Formula  Space group  Method  Minimum H–N interatomic distance [Å]  Minimum C–H interatomic distance [Å]  Minimum H–O interatomic distance [Å]  Minimum C–O interatomic distance [Å]  dNN(C–C) [Å]  Minimum C–N interatomic distance [Å]
C14H14Cl2N4O4  P21/c  r²SCAN+rVV10  1.01  1.08  1.08  1.23  1.33  1.34